DFT results

[B1WC] MgCdPbZnSe4 (space group I-4, #82): energy of mixing from Mg2PbZnSe4 and Cd2PbZnSe4 in the I-42m structure = 0.502 meV/atom